DFT results

According to HSE06+D3(BJ), HfTiTe4 in C2/m has an electronic DOS in a window of about ±0.4 eV centered on the Fermi energy of 0.240 states/eV per atom.
According to r2SCAN, orthorhombic Fe₂CoNi₂Ir₇ in #35 (superlattice, 2/2 stacking) has a net magnetization of 0.8 μ_B/atom.